Crystal & Symmetry & Case & Theory & Result \\
\hline
HfNbSeSTe₂ & P3m1 & m/n superlattice, m = 2, n = 2 & r2SCAN+rVV10 & mass density 6.931 g/cm^3; mean nearest-neighbor separation 2.662 Å; unit-cell parameter a 3.690 Å; lattice parameter c 25.92 Å; mean bond length at the S site for 3-fold coordination 2.516 Å; mean bond length at the Se site for 3-fold coordination 2.627 Å \\
CoNiFeCu & Pmn2₁ & m/n superlattice, m = 2, n = 2 & PBEsol & mass density 9.101 g/cm^3; mean nearest-neighbor separation 2.448 Å; unit-cell parameter a 8.045 Å; b-axis length 5.001 Å; lattice parameter c 4.300 Å; mean bond length at the Cu site for 12-fold coordination 2.483 Å \\